At the optB86b-vdW level, Yb2AgPtSb2 (P-4m2) (remark: doubtful: it includes the strain energy of another functional's geometry) shows an energy of mixing from YbPtSb and YbAgSb in the F-43m structure of 8.138 meV/atom.